compound; symmetry; case; functional; remark; result
orthorhombic InAuCa; Pnma; -; the bands' velocities (r2SCAN, with PBEsol's spin-orbit correction); -; plasma frequency (r2SCAN, with any SOC correction) 3.51 eV
monoclinic NbCaO4; P2_1/c; (100) surface plane; r2SCAN; perhaps lowered by a distortion; surface energy γ 1.10 J/m2
orthorhombic Cu4SrSi; Cmmm; -; r2SCAN; -; cell volume per atom 15.7 Å³ per atom
breithauptite (NiSb); P63/mmc; -; r2SCAN; -; "G-modulus 59 GPa; Young's modulus E 153 GPa"
BaAl2Se4; Cccm; (011) surface; r2SCAN+rVV10; -; valence band maximum below the vacuum level 6.19 eV
monoclinic ZnNa2GeO4; Pc; -; AMSET (on r2SCAN's bands); -; "electron drift mobility in the photodiode 59.5 cm²/Vs; mobility μ_p of holes in the photodiode material 0.9 cm²/Vs"
orthorhombic NiHo2BaO5; Immm; temperature: 300; PBEsol; without scattering by spins; "maximum directional κ_lat at T = 300 K from the phonon BTE with PBEsol force constants 3.80 W/m-K; average κ_L at 300 K without isotope scattering (PBEsol, phonon BTE) 2.96 W/m-K; PBEsol lattice thermal conductivity κ_a at T = 300 K from the Peierls–Boltzmann equation 3.80 W/m-K; lattice thermal conductivity along the b axis at 300 K from the Boltzmann transport equation with PBEsol 2.74 W/m-K; c-axis lattice thermal conductivity at 300 K (BTE, PBEsol) 2.30 W/m-K"
hexagonal Nb2Zr3Ge3; P6_3/mcm; -; r2SCAN; -; "ħω_p (r²SCAN) 2.71 eV; r2SCAN square-wire resistivity ρ (w = 8 nm, T = 300 K) 40.8 μΩ·cm; r2SCAN electron-phonon resistivity at 77 K in the Ziman approximation 9.09 μΩ·cm; Drude relaxation time at 300 K (r2SCAN) 10.8 fs; temperature coefficient of the phonon-limited resistivity at 300 K 0.366 % per K; resistivity ratio of the least conductive to the most conductive direction at the r2SCAN level 3.31"